Simulation summary

Q: What does transition-state theory on r²SCAN+rVV10 give for bis(cyclopentadienyl)dihydridomolybdenum adsorbed on a full inhibitor layer of acetylacetone (enol) (bound by Hacac + OH* → C5H7O2* + H2O; 3.6 per nm²), less one molecule per cell, on amorphous Al2O3 surface with an OH density of 7.2 nm⁻² (1.11 nm² cell, gas at 10 Pa) (remark: not checked against measurements; one patch of a glass that a learned potential made; the slab has a lower form; with estimated vibrations)?
A: The log10 of the equilibrium fractional coverage by the intact molecule at 250 °C, ignoring reactions is -7.6.